When LuSc3S4F4 [I4mm] is calculated with r²SCAN, the mean atomic volume is 14.2 Å³ per atom.
When monoclinic AlNbO4 [C2/m] is calculated with PBEsol (remark: without LO-TO splitting), the maximum zone-center phonon frequency (no LO-TO splitting) is 921 cm^-1.